DFT results

gaseous Ta(NEt2), name: (diethylamido)tantalum by ωB97M-V//ωB97X-D3(BJ) → proportion of Ta 5d character in the extra electron's orbital in the optimised anion structure 98 %, root-mean-square orbital radius r_rms of the excess electron (relaxed anion) 1.5 Å
gaseous TaI4, name: tantalum tetraiodide by ωB97M-V//ωB97X-D3(BJ) → proportion of Ta 5d character in the extra electron's orbital in the optimised anion structure 69 %, proportion of I 5p character in the extra electron's orbital in the optimised anion structure 26 %, fraction of the relaxed anion's excess-electron orbital outside the occupied free-atom shells 5 %, root-mean-square orbital radius r_rms of the excess electron (relaxed anion) 2.0 Å